First-principles data

Calculations on Hg2(HF2)F·2H2O in Cmmm, No. 65 with r2SCAN+D4 yield a calculated electronic band gap of 1.94 eV.
Calculations on ZnCN2 in P42/mmc, No. 131 with r2SCAN meta-GGA yield a calculated density of 3.39 g cm⁻³, an energy relative to competing phases of 45 meV per atom and a cohesive energy per atom of 4.77 eV/atom.
With r2SCAN meta-GGA, we obtain for Ba2Sn2TeS3 in P1, No. 1 a volume of 30.7 A^3/atom.
With r2SCAN meta-GGA, we obtain for NbPO5 in P2/m, No. 10 an E_f of -2.65 eV/atom.
With G0W0 with spin-orbit coupling, we obtain for Hg2I3Br in Cm, No. 8 a calculated electronic band gap of 3.06 eV.
Calculations on potassium yttrium telluride (KYTe2) in R-3m, No. 166 with r2SCAN+rVV10 yield a net magnetization of 0.00 Bohr magnetons per atom.
Calculations on strontium mercury titanium oxide (Sr5Hg7Ti12O36) in P-1, No. 2 with r2SCAN meta-GGA yield a calculated density of 7.14 g cm⁻³, an energy relative to competing phases of 39 meV per atom and a cohesive energy per atom of 5.50 eV/atom.
With r2SCAN+U, we obtain for lithium nickel molybdenum oxide (Li2Ni2MoO5) in P-1, No. 2 a maximum local magnetic moment of 1.68 μB, a magnetization of 0.25 T and an energy change from FM to the most stable non-FM ordering of -30 meV per magnetic atom.